Computed values

* La3MnO6 [Cmc21]: r²SCAN+U c-axis hole mass m_h,c 11 m0, hole effective mass along the b axis 31 m0